Simulation summary

compound & space group & functional & remark & result & experiment \\
\hline
OsNiBa2O6 & #164 & r2SCAN+U & - & formation energy -2.1 eV/atom & - \\
lithium chromium pyrophosphate (LiCrP2O7) & #5 & r2SCAN+U & - & convex hull distance ΔE_hull 0.0 meV per atom; theoretical density 3.41 g/cc & LiCrP2O7 (P21): density 3.09 g/cm³ (calculated from X-ray cell, X-ray diffraction) \\
WTaO6 & #225 & r2SCAN meta-GGA & - & average QTAIM atomic volume of Ta 9.0 Å^3; average QTAIM atomic volume of W 8.5 Å^3; average QTAIM atomic volume of O 15.5 Å^3 & - \\
WNiRb2S4 & #70 & r2SCAN+rVV10 & - & DOS effective mass md* of the conduction band 1.7 m₀; CB effective density of states at room temperature 5.3e+19 cm⁻³; splitting between the lowest and second-lowest conduction bands 0.01 eV; hole mass 2.3 m₀; DOS effective mass m*_DOS (holes) 3.1 m₀; VB effective density of states at room temperature 1.4e+20 cm⁻³ & - \\
Ga4AuAg3Ca2 & #115 & r2SCAN meta-GGA & - & CIELAB lightness 90; redness (a*) -3; yellowness (b*) 9; CIE 1976 a,b chroma 9 & - \\
MnWNb2 & #123 & r2SCAN meta-GGA & - & average QTAIM atomic volume of Nb 15.3 Å^3; average QTAIM atomic volume of W 19.2 Å^3; average QTAIM atomic volume of Mn 15.1 Å^3 & - \\
TlK3F4 & #139 & HSE06 hybrid DFT & - & calculated band gap 5.2 eV & - \\
HfTl3F7 & #160 & r2SCAN meta-GGA & - & bulk-to-shear modulus ratio 3.33; longitudinal wave speed cL 2.46 km s⁻¹; vt 1.14 km s⁻¹; Debye sound velocity vD 1.28 km s⁻¹; TD 143 K; minimum lattice thermal conductivity 0.37 W m-1 K-1 & - \\
AlIrMnCr & #216 & r2SCAN meta-GGA & - & m(Cr) -2.80 Bohr magnetons; m(Mn) 3.67 Bohr magnetons; m(Ir) 0.26 Bohr magnetons & - \\
W3Mo & Cmmm & r2SCAN meta-GGA & metallic, and in good metals electrons carry most of the heat & bulk-to-shear modulus ratio 2.02; longitudinal wave speed cL 5.50 km s⁻¹; vt 3.00 km s⁻¹; Debye sound velocity vD 3.35 km s⁻¹; TD 397 K; minimum lattice thermal conductivity 1.0 W m-1 K-1 & - \\
forsterite (magnesium orthosilicate) & #62 & r2SCAN meta-GGA & - & valence-band separation Ev1 − Ev2 0.19 eV & - \\
In4Pd2Dy5 & #55 & r2SCAN meta-GGA & - & Dy 5d orbital occupancy per atom 2.1; occupied Dy 5d band centre relative to EF -2.22 eV; Pd 4d orbital occupancy per atom 9.2; occupied Pd 4d band centre relative to EF -3.70 eV; In 5s orbital occupancy per atom 1.1; occupied In 5s band centre relative to EF -5.80 eV & - \\
ZrPu3Ca4N8 & #166 & r2SCAN meta-GGA & - & Vzz(Zr) 2.89 ×10²¹ V/m²; EFG asymmetry (Zr) 0.00; Zr NQCC (absolute value) 12.3 MHz; highest-frequency Zr NQR line 3.69 MHz & - \\
FrSb2Te4 & #2 & r2SCAN+rVV10 & - & nearest-neighbour Sb–Te distance 2.80 Å; shortest Te–Te bond length 2.81 Å; nearest-neighbour Fr–Te distance 3.85 Å & - \\
Mn3WHf2 & #166 & r2SCAN meta-GGA & - & magnetisation μ0M 0.46 T; Fermi-level spin polarization 35 % & - \\
PbLuH & #187 & r2SCAN meta-GGA & - & CIELAB lightness 77; redness (a*) -2; yellowness (b*) -4; CIE 1976 a,b chroma 4 & - \\